Simulation summary

crystal & case & functional & remark & result \\
\hline
gas-phase oxidative addition Ru(PhEt) + PH3 → RuH(PhEt)(PH2) & PhEt: ethylbenzene & PBE0-D3(BJ)//ωB97X-D3(BJ) (ωB97X-V for some structures) & the same calculation in ωB97M-V missed its lab check on transition metals' reaction enthalpies & Δ$_{r}$H(298 K) -224.9 kJ/mol \\
gas-phase oxidative addition Ru(cymene) + HBr → RuH(cymene)Br & cymene: p-cymene & r2SCAN-D4//ωB97X-D3(BJ) (ωB97X-V for some structures) & the same calculation in ωB97M-V missed its lab check on transition metals' reaction enthalpies & Δ$_{r}$H(298 K) -289.3 kJ/mol \\
the gas-phase silylation NiCl2 + SiH2Cl2 → Ni(SiHCl2)Cl + HCl & - & ωB97M-V//ωB97X-D3(BJ) & not checked against measurements; an atom bridges the metal and another atom in the product & Δ$_{r}$H(298 K) 96.0 kJ/mol; ΔG$_{r}$ at 1 bar and 100 °C 98.5 kJ/mol; ΔG$_{r}$ at 1 bar and 200 °C 99.0 kJ/mol; ΔG$_{r}$ at 1 bar and 300 °C 99.4 kJ/mol; ΔG$_{r}$ at 1 bar and 400 °C 99.7 kJ/mol \\
gas-phase ligand-exchange reaction WO$_{2}$Cl$_{2}$ + SiF$_{4}$ → WO$_{2}$ClF + SiClF$_{3}$ & - & PW6B95-D3(BJ)//ωB97X-D3(BJ) & not checked against measurements & Δ$_{r}$H(298 K) 55.1 kJ/mol \\
gas-phase abstraction Pt(MeCp)(CH3)3 + Br → Pt(MeCp)(CH2)(CH3)2 + HBr & - & ωB97M-V//ωB97X-D3(BJ) & this method missed its lab check on transition metals' reaction enthalpies & Δ$_{r}$H(298 K) 59.2 kJ/mol; ΔG$_{r}$ at 1 bar and 100 °C 48.3 kJ/mol; ΔG$_{r}$ at 1 bar and 200 °C 44.8 kJ/mol; ΔG$_{r}$ at 1 bar and 300 °C 41.2 kJ/mol; ΔG$_{r}$ at 1 bar and 400 °C 37.5 kJ/mol \\
gas-phase oxidative addition Ir(MeCp) + H2S → IrH(MeCp)(SH) & - & PW6B95-D3(BJ)//ωB97X-D3(BJ) & the same calculation in ωB97M-V missed its lab check on transition metals' reaction enthalpies; strong spin-orbit coupling is left out & Δ$_{r}$H(298 K) -364.3 kJ/mol \\
gas-phase ligand-exchange reaction RuOF$_{4}$ + SiCl$_{4}$ → RuOClF$_{3}$ + SiCl$_{3}$F & - & PW6B95-D3(BJ)//ωB97X-D3(BJ) & not checked against measurements & Δ$_{r}$H(298 K) -93.9 kJ/mol \\
the gas-phase reaction CoCp2 + C6H5OH → Co(OC6H5)Cp + CpH & second reactant: a molecular model of a phenolic hydroxyl; surface modeled: an oxidised carbon mask, or a resist & PBE0-D3(BJ)//ωB97X-D3(BJ) & not checked against measurements; a ground state's spin is unsure & Δ$_{r}$H(298 K) 70.2 kJ/mol \\
gas-phase silylation Mo(CH2CHCH2)Cp(CO)2 + SiH2Cl2 → Mo(SiHCl2)Cp(CO)2 + CH3CHCH2 & - & PBE0-D3(BJ)//ωB97X-D3(BJ) & not checked against measurements; an atom bridges the metal and another atom in the product & Δ$_{r}$H(298 K) 0.0 kJ/mol \\
reaction of TaCl$_{5}$ with CH$_{3}$SH to form Ta(CH$_{3}$S)Cl$_{4}$ and HCl in the gas phase & - & ωB97M-V//ωB97X-D3(BJ) & this method missed its lab check on transition metals' reaction enthalpies & Δ$_{r}$H(298 K) 21.0 kJ/mol; ΔG$_{r}$ at 1 bar and 100 °C 26.3 kJ/mol; ΔG$_{r}$ at 1 bar and 200 °C 27.7 kJ/mol; ΔG$_{r}$ at 1 bar and 300 °C 29.1 kJ/mol; ΔG$_{r}$ at 1 bar and 400 °C 30.3 kJ/mol \\
reaction of Ga(CH$_{3}$)$_{3}$ with PH$_{3}$ to form Ga(CH$_{3}$)$_{2}$(PH$_{2}$) and CH$_{4}$ in the gas phase & - & PBE0-D3(BJ)//ωB97X-D3(BJ) & - & Δ$_{r}$H(298 K) -66.4 kJ/mol \\
the gas-phase oxidative addition Pt(CH2CHCH2)2 + N2H4 → Pt(CH2CHCH2)2(NH2)2 & - & PW6B95-D3(BJ)//ωB97X-D3(BJ) & the same calculation in ωB97M-V missed its lab check on transition metals' reaction enthalpies; a species has a lower, rearranged form & Δ$_{r}$H(298 K) 35.1 kJ/mol \\